Simulation summary

According to HSE06 on r²SCAN geometries, S-doped GaN (P63mc, 2.08% of N sites substituted, 9.2×10²⁰ cm⁻³) (periodic array of neutral dopants, at the undoped r2SCAN lattice, no spin-orbit coupling) (remark: this method missed its lab check) has a calculated Δ(E_C − E_V) of the pristine host with the same density n of jellium-compensated electrons of -0.102 eV, an absorption-edge blueshift for the pristine host with as many added electrons and a uniform compensating background of 1.250 eV, a m*_e,opt of the undoped host at matched carrier density with jellium compensation of 0.399 m_e and an unscreened plasma frequency of the undoped host with the same number of electrons in a jellium background of 1.78 eV.